First-principles data

Calculations on MgRhP [P63/mmc] with r2SCAN+rVV10, with independent particles yield a film's extinction coefficient k at 365 nm of 2.19 and a film's refractive index n at 365 nm of 1.81. With r2SCAN, with independent particles, we obtain for Ba7Al4Ge9 [Fmm2] a film's extinction coefficient k at 365 nm of 2.38 and a film's refractive index n at 365 nm of 2.64.